Computed values

According to PET-OMat-S (machine-learned potential), the magnesium palladium platinum boride Mg2Pd5PtB (I4mm, No. 107) has an arithmetic mean of the Voigt and Reuss shear moduli of 55.61 GPa, a VRH-averaged elastic modulus E of 147.7 GPa, a max. Γ phonon freq. (computed cell) of 608.5 cm^-1, a ΔH_mix relative to Mg2Pt6B (Fm-3m) and Mg2Pd6B (Fm-3m) of -10.47 meV per atom, a Poisson's ratio ν_H in the Hill approximation of 0.328 and a polycrystalline longitudinal elastic wave velocity v_l of 4.724 km/s.